| formula | symmetry | system | functional | remark | result |
|---|---|---|---|---|---|
| In2GaAlO6 | No. 187 | tin incorporated on the indium sublattice, 1 of 6 replaced | DFT (PBEsol) | - | energy of substitution 0.96 eV |
| Sc4InN5 | No. 71 | neutral nitrogen self-interstitial, 30-atom supercell, referenced to the pure elements | DFT (PBEsol) | doubtful: it includes the strain energy of another functional's geometry | formation enthalpy 2.69 eV |